Computed values

When C6GeSi5 (P-4m2, #115) is calculated with PET-MAD-S 1.6 (machine-learned potential), the c44 is 224.6 GPa, the ν (Hill average) is 0.169, the empirically predicted hardness HV is 25.88 GPa, the longitudinal wave speed cL in a polycrystal is 10.76 km s⁻¹, the shear sound speed (polycrystalline) is 6.787 km s⁻¹ and the Debye temperature from elastic wave velocities is 1012 K.